bulk-phase Co (P63/mmc), etch reaction Co(s) + HCOOH(g) → Co(HCOO)(g) + 0.5 H2(g)
functional: r²SCAN+rVV10
ΔE_overall per atom removed: 3.60 eV

bulk AlF3 crystal (R-3c), etch reaction AlF3(s) + 2 H2(g) → AlH2F(g) + 2 HF(g)
functional: r²SCAN+rVV10
ΔE_overall per atom removed: 6.90 eV

amorphous ZrF4, reaction Zr* + 4 F* + 3 SiCl4(g) → Zr vacancy + ZrFCl3(g) + 3 SiFCl3(g) at a top Zr atom (originally bonded to 6 F), 1.39 nm² cell
functional: r²SCAN+rVV10
remark: this method missed its lab check on which materials etch; one site of one small amorphous model
ΔE_overall per atom removed: 1.94 eV

fluorinated β-Ga2O3(010), θ(F) = 11.6 nm⁻², reaction Ga* + 3 F* + THF(g) → Ga vacancy + GaF3(THF)(g) at a top Ga atom (originally bonded to 3 F and 2 O), A = 1.37 nm² per surface cell
functional: rev-vdW-DF2//r²SCAN+rVV10
remark: not checked against measurements; the surface is metastable, as it has a lower form
ΔE_overall per atom removed: 2.69 eV